Calculations on YFeSi2 [No. 11] with r2SCAN (remark: With all its spins parallel, the crystal lies 401 meV per spin above this order in r2SCAN, which is far more than in the model. So its spins don't follow the model, and none of these values can be relied on) yield a mean local plus induced spin moment per Fe atom of 0.33 μB. With r2SCAN+rVV10, we obtain for C26H22MnN12 [P-1] a mean local plus induced spin moment per Mn atom of 5 μB. With r2SCAN, we obtain for ScHfCo [No. 12] (remark: With all its spins parallel, the crystal lies 14 meV per spin above this order in r2SCAN, which is far less than in the model. So its spins don't follow the model, and none of these values can be relied on) a mean local plus induced spin moment per Co atom of 0.81 μB. With r2SCAN+U, we obtain for CoInF5 [No. 15] a mean local plus induced spin moment per Co atom of 3 μB.